Calculated properties

Within HSE06, In<sub>2</sub>Sr<sub>2</sub>O<sub>5</sub> (I-42m) (remark: doubtful: it includes the strain energy of another functional's geometry) is found to have a formation energy of -2.06 eV/atom.
SnCaBa<sub>2</sub>Se<sub>3</sub>S (Pm) was studied in PBEsol, where its formation energy equals -1.64 eV/atom.